According to rev-vdW-DF2 on r2SCAN+rVV10 geometries, one Cl2 molecule in phosphosilicate glass (P/Si molar ratio 0.125, simulated as Si32P4O74) (at the bottleneck of one simulation cell, within a ring of 9 Si, 1 P and 10 O, centered 1.9 Å from the nearest atom of the unperturbed glass, shortest contact Cl···O 2.76 Å) (remark: not checked against measurements; the glass is a bond-switching model) has a permeation activation energy EP (maximum along the most favorable pathway through the glass, measured from the free gas) of 1.65 eV and an activation energy for diffusion, from the most stable site to the top of the easiest path through the glass of 1.56 eV.

At the transition-state theory on optB88-vdW//r2SCAN+rVV10 level, the reaction [C2H3O2]* + Hf(NMe2)4 → NMe2* + [C2H3O2]Hf(NMe2)3* (Hf(NMe2)4 = tetrakis(dimethylamido)hafnium) at a full inhibitor layer of acetic acid (bound by AcOH → C2H3O2* + ½ H2; 5.6 per nm²), less one molecule per cell, on clean TiN (100) facet (10 Pa gas pressure, 1.78 nm² cell) (remark: not checked against measurements; with estimated vibrations) shows a decadic logarithm of the reverse reaction rate constant, k in s⁻¹, at 250 °C of 10.2.

According to B2GP-PLYP-D3(BJ)//ωB97X-D3(BJ), InH2 → InH + H (gas phase) (remark: not checked against measurements) has a D_0 of 1.30 eV.

According to r2SCAN-D4//ωB97X-D3(BJ), the gas-phase dissociative electron attachment e⁻ + Mg(NH2)(NEtMe) → Mg(NEtMe)⁻ + NH2 (remark: not checked against measurements) has a thermochemical reaction threshold ΔE(0 K) of 2.36 eV.

According to PBEsol on rescaled r2SCAN geometries, a suspended (100)-oriented film, 0.33 nm in thickness, of orthorhombic SiTi (Pnma, No. 62) (4 atomic layers thick, terminated on each side by Ti 0.86 Å above the next Si plane before relaxation, current in the [010] direction at 300 K) (remark: not checked against measurements; very sensitive to the Fermi level) has a Sharvin conductance per unit width of 1.17 G₀/nm, a ballistic electrical conductance divided by cross-section area of 0.279 ×10¹⁵ S/m², a (G_bal/A)/(G_bal/A)_bulk of 1.06 and a σ/σ_bulk (same constant τ) of 0.671.

At the B2GP-PLYP-D3(BJ)//ωB97X-D3(BJ) level, the gas-phase dissociative electron attachment e⁻ + SnH3Ph → SnH2Ph⁻ + H (remark: not checked against measurements) shows a thermochemical reaction threshold ΔE(0 K) of 1.13 eV.

At the r2SCAN ΔSCF on r2SCAN+rVV10 geometries level, a surface Ti atom (bonded to H and 8 Si; level with the adsorbate-free surface's top heavy atom) beside intact adsorbed trisilylamine on bare C54-TiSi2(001) (coverage 0.64 per nm²) (remark: its lab check passed, but had no case like this; the thin slab distorts; the surface is metastable, as it has a lower form; at best metastable, as a reacted form is lower; a bond of the surface opens) shows a Ti 2p3/2 relative binding energy (substrate line set to zero) of 0.32 eV, an initial-state contribution to the substrate-referenced titanium 2p3/2 binding-energy shift of 0.59 eV and a relaxation contribution to the Ti 2p3/2 chemical shift with respect to the substrate peak of -0.27 eV.

At the rev-vdW-DF2 level, Cu_5/α-cristobalite SiO2(101), Cl coverage 4.9 per nm² (not reacted with the substrate) (remark: the same calculation in r2SCAN+rVV10 missed its lab check; the program warned about an electronic state; the flat form isn't level) shows an energy of the heaped or upright form less the flat-lying form of -0.13 eV.

At the r2SCAN+rVV10 level, EtSH adsorbed on W(110), with half a layer of O in threefold hollows (2×1) (coverage 0.88 per nm², reacted: split into C2H5S (on W) and H (on W), 1 S-H bond opened) (remark: not checked against measurements; other products may be lower) shows an adsorption energy of the reacted state relative to the gas-phase molecule (negative if exothermic) of -2.60 eV.

According to LC-ωPBE-D3(BJ)/SMD//B3LYP-D4 with no outer waters, the aqueous conversion of [Zn(OH)(H2O)5]⁺ (octahedral, singlet) to [Zn(OH)(H2O)3]⁺ (tetrahedral, singlet) (balancing H2O in the liquid state) (remark: not checked against measurements) has a standard ΔG at 25 °C of -9.9 kJ/mol.

At the r2SCAN ΔSCF on r2SCAN+rVV10 geometries level, a surface O atom (bonded to H and 2 Al, and to Zn of the adsorbate; donating 2 H bonds to O; level with the adsorbate-free surface's top heavy atom) beside intact adsorbed ZnEt2 on hydroxyl-covered (0001) face of alpha-Al2O3 bearing 15.3 bridged OH groups per square nanometre (adsorbed at an areal density of 0.73/nm²) (remark: its lab check passed, but had no case like this) shows an O 1s core-electron binding energy (CEBE) from the adsorbate-free substrate's vacuum level on a scale anchored to one measured line of 535.77 eV, an O 1s relative binding energy (substrate line set to zero) of 1.53 eV, an initial-state contribution to the substrate-referenced oxygen 1s binding-energy shift of 1.17 eV and a relaxation contribution to the O 1s chemical shift with respect to the substrate peak of 0.36 eV.

At the r2SCAN+rVV10 level, the reaction Si-O + NH3 → Si-NH2 + H-O of one molecule with one Si-O bond in amorphous SiOCN with 11 at.% H (Si40O40N18C10H14 model) (for the bond with the lowest-energy transition state found) (remark: barely checked against measurements; the glass is a bond-switching model; probably about 0.2 eV too low, to judge by coupled cluster on molecules) shows an activation barrier ΔE‡ referenced to the molecule's most stable precursor state at the bond of 0.91 eV.

According to r2SCAN+rVV10//PBE0-D3(BJ), the gas-phase reaction BHBr2 → BBr + HBr (remark: not checked against measurements) has a molar enthalpy of reaction at 298 K of 362.3 kJ/mol.

At the DD-RSH-CAM level, interstitial Pt in ZrO2 (Pca21) (remark: a lower state may be missing; spin-orbit coupling matters here, and is left out; less sure for a partly filled d or f shell; this method missed its lab check) shows an ε(4+/2+) − Ev of 2.44 eV, an Ec − ε(4+/2+) of 4.02 eV, an ε(2+/0) − Ev of 3.78 eV and an Ec − ε(2+/0) of 2.69 eV.

According to DFT (PBEsol), the Co-rich antiphase boundary on (1 1 1) with displacement vector 1/2[1 0 0] in fluorite CoSi2 (remark: not checked against measurements) has an antiphase boundary (APB) energy in equilibrium with elemental Si of 0.506 J m⁻².

According to r2SCAN meta-GGA, the Ti-P pair (Ti on Cu's site and P on Cu's site) in Cu (Fm-3m) (108-site supercell) (remark: this method missed its lab check on indium's pairs in Cu and Ag) has a binding energy Eb in the most energetically favorable arrangement identified (positive values indicate attraction) of 0.303 eV.

According to r2SCAN+rVV10, a vacuum-separated HfO2 (100) slab containing 6 cation layers and constructed from the monoclinic structure (space group P21/c) (H2O uptake: 2 per 27 Å² per face) (remark: not checked against measurements) has an ECN of cation layer 1 from each surface, averaged over the two sides of 6.8, an ECN of cation layer 2 from each surface, averaged over the two sides of 6.75 and an ECN of cation layer 3 from each surface, averaged over the two sides of 6.8.

At the ωB97M-V/SMD//B3LYP-D4 with 12 explicit outer waters level, [In(H2O)6]³⁺ + C7H6N2 ⇌ [In(C7H6N2)(H2O)5]³⁺ + H2O in water (ligand, in any protonation state: benzimidazole) (remark: this method missed its lab check; the method's mean absolute error on like measurements is 1.8 log units) shows a log10 of the association constant at 25 °C of 3.9 and a ΔG°_rxn(25 °C) of -22.1 kJ/mol.

According to HSE06 on r2SCAN geometries, an O atom (bonded to 1 In and 2 Ga; 3.49 Å from the defect) at an O vacancy (charge 0; the missing O was bonded to 1 In, 1 Ga and 1 Zn; nearest metals Ga at 1.5 Å, In at 1.9 Å, Zn at 2.5 Å, Ga at 3.4 Å and Zn at 3.5 Å) in amorphous In-Ga-Zn-O (In:Ga:Zn = 2:1:1) (remark: such values missed their lab check; a learned potential made the glass) has a ¹⁷O quadrupolar coupling constant C_Q of 5.30 MHz.

According to r2SCAN+rVV10, rock salt AlN with Mg on 16.7% of the cation sites and Ti on 16.7% of the cation sites (stress-free, one quasi-random Al32Mg8Ti8N48 cell) has a mean Bader charge on Al atoms of 2.54 e, a mean Bader charge on Ti atoms of 2.10 e, a mean Bader charge on Mg atoms of 1.71 e and a mean Bader charge on N atoms of -2.33 e.

At the HISS level, a rhodium interstitial defect in 4H-CSi (P63mc, No. 186) (spin-polarized, total moment 2 μB at charge state +1 and 1 μB at charge state 0, not the lowest-energy structure but a metastable one at charge state 0) (remark: the spin is unsure; such values missed their lab check) shows a relaxation energy in charge state +1, from the equilibrium geometry of charge state 0 of 1.06 eV and a relaxation energy in charge state 0, from the equilibrium geometry of charge state +1 of 1.27 eV.

According to ωB97M-V//ωB97X-D3(BJ), GaHCl → GaH + Cl (gas phase) (remark: not checked against measurements) has a D_0 of 2.87 eV.

At the CCSD(T)//ωB97X-D3(BJ) level, the gas-phase silylation reaction MoCl4 + SiH4 → Mo(SiH3)Cl3 + HCl (remark: not checked against measurements) shows an enthalpy change from reactants to products at 298 K of 72.1 kJ/mol.

At the r2SCAN meta-GGA level, an O atom (bonded to 1 In and 2 Ga; to 1 In, 2 Ga and 1 Zn without the defect; 2.37 Å from the defect) at interstitial H (charge -1; as a hydroxyl; nearest metals Ga at 2.3 Å, Ga at 2.3 Å, Zn at 2.4 Å, Zn at 2.5 Å and In at 3.2 Å) in amorphous InGaZnO4 cooled from the melt at 270 K/ps (remark: such values missed their lab check; a learned potential made the glass; metals trap two of the electrons, and in HSE06 such forms are almost never as stable as charge +1; includes a lasting rearrangement of the glass) shows a ¹⁷O quadrupolar coupling constant C_Q of 3.63 MHz and a η (EFG) of 0.79.

According to r2SCAN meta-GGA, the 6 Zn atoms in amorphous In-Ga-Zn-O (In:Ga:Zn = 10:1:1) (sample 1, generated by quenching, no defect introduced) (remark: not checked against measurements; a learned potential made the glass) has a σ of the initial-state Zn 1s CLS over atoms of 0.18 eV, a most negative initial-state Zn 1s XPS chemical shift from the mean binding energy of -0.25 eV and a most positive initial-state Zn 1s chemical shift from the average binding energy of these zinc atoms of 0.26 eV.

At the rev-vdW-DF2//r2SCAN+rVV10 level, the reaction Ta(NMe2)5 → C10H29N5Ta* + H* (by C-H scission; Ta(NMe2)5 = pentakis(dimethylamido)tantalum) at a full inhibitor layer of butanethiol (bound by BuSH → C4H9S* + ½ H2; 5.7 per nm²) on bare Ru(0001) (1.57 nm² cell) (remark: not checked against measurements; a surface atom is drawn up, over an unknown barrier; from a constrained structure, not a true saddle) shows an ETS − E(separated reactants) of 6.08 eV, an activation energy from the adsorbed state of 6.64 eV and a TS energy on the inhibited surface relative to that on the uninhibited surface, each at its best site of 7.54 eV.

At the ωB97M-V/SMD//B3LYP-D4 level, the first transition state in the aqueous cleavage of the Si-N bond of Si(NHSiH3)2(OH)-NHSiH3 (a cluster model of silicon nitride) by HF with H3PO4 (3 further explicit waters, etchant at 1 mol/L, its parts already together, associative path; at this point: Si-O forms) shows a Wiberg bond order between the central Si and the leaving N of 0.81, an IAO net charge q(Si) of the central atom of 1.76 e, a charge of the departing N atom in the intrinsic atomic orbital basis of -1.17 e and a Si-O WBO (bond being formed) of 0.20.

At the RPBE//rev-vdW-DF2 level, the bond-breaking step that turns adsorbed CH3NH into adsorbed CH2NH plus hydrogen adatom on Si/Ti-terminated Ti5Si3(0001) (remark: not checked against measurements; its magnetic state may differ from rev-vdW-DF2's; the program warned about an electronic state) shows an energy change of the surface reaction, each species adsorbed on its own of -0.72 eV.

According to DD-PBE0, a single O2 molecule in an interstitial position in amorphous 5:1 Ga-Zn oxide (site: beside a void, form at q = 0: triplet O2, metal bonds: none on either O) (remark: a learned potential made the glass; not checked against measurements, and a related check on crystals missed; one site in one model) has an Ec − ε(0/2−) of 1.60 eV, an Ec − ε(0/−) of 1.81 eV and an Ec − ε(−/2−) of 1.39 eV.

At the r2SCAN meta-GGA level, a near-interface Ga dangling bond with three N back-bonds at SiO2 on both polar faces of Al0.25Ga0.75N (depth 0.6 Å in Al0.25Ga0.75N from interface 1 between metal-polar (0001) Al0.25Ga0.75N and SiO2) (remark: one site in one model; the same calculation in HSE06 failed its lab check on Si and SiC) shows a Hubbard U of the defect level, U_eff, with q = 0 as the middle charge state of 0.75 eV.

At the r2SCAN meta-GGA level, off-center O on Al's site in Al3Hf (I4/mmm) (the 4d Al site, D022 structure) (remark: another form has nearly the same energy) shows a defect relaxation volume (256-site supercell) of 5.5 Å3, a nearest defect atom–Al distance of 1.82 Å, an off-center displacement of the O defect atom of 1.47 Å and a Bader net charge of the oxygen atom forming the defect of -1.54 e.

According to r2SCAN+rVV10, the reaction Hf-O + NH3 → Hf-NH2 + H-O of one molecule with one Hf-O bond in non-crystalline HfSiO4 (at one 2.07 Å bond picked as typical, with the attacked Hf bonded to 6 O, and the leaving O to 1 Si and 2 Hf at angles of 100° and 141° to the bond, in the product) (remark: a learned potential made the glass; other bonds change too; the attacked bond doesn't fully break) has a Hf–O distance (attacked atom to leaving atom) of 2.19 Å, a Hf–N distance (attacked atom to the molecule's N) of 2.16 Å, an interatomic distance between the reacting molecule's N and the migrating H of 2.96 Å and a d(O_leaving–H_transferred) of 0.98 Å.